Calculated properties

Pd2Pt2Ni3 (space group Cmmm) by r²SCAN => density ρ 13.44 g/cm3, average distance from each atom to its closest neighbor 2.505 Å, a-axis lattice constant 3.664 Å, unit cell dimension b 19.79 Å, lattice parameter c 2.655 Å, average Pd-site bond length (11 nearest neighbors) 2.863 Å
monoclinic In₂Ga₄TeS₃Se₂ (space group Cm), +3% shear strain between [010] and [001] by r2SCAN+D3(BJ) => hole eff. mass (directional harmonic avg.) 0.822 m_0, elastic strain energy 0.717 meV/atom, σ_shear 0.309 GPa
RuCu3Al4 (space group P4/mmm) by optB88-vdW => near-Fermi-level density of states (DOS, window half-width ≈ 0.2 eV) 0.266 states/eV per atom
MgAg2MoSe4 (space group I-4) by HSE06 (remark: not the ground state) => density ρ 5.093 g/cm3, average distance from each atom to its closest neighbor 2.508 Å, a-axis lattice constant 6.050 Å, lattice parameter c 11.61 Å, average Mo-site bond length (4 nearest neighbors) 2.427 Å
triclinic C₆H₁₂N₂Te₄ (space group P-1) by MN15 => calculated direct band gap 2.973 eV, median optical excitation energy 6.915 eV
monoclinic C₂H₄Sb₄ (space group Cc) by HSE06+D3 => calculated bandgap 1.4 eV
C14H8Fe2N6O4S4 (space group P-1), at 8 GPa by r2SCAN+D3(BJ) (remark: doubtful) => hole eff. mass (directional harmonic avg.) 1.641 m_0
rhombohedral Co₂Pt₃Cu₂ (space group R3m) by r²SCAN => near-Fermi-level density of states (DOS, window half-width ≈ 0.2 eV) 0.699 states/eV per atom, spin polarisation near the Fermi level -48.93 %, maximum atom-resolved spin moment 2.075 Bohr magnetons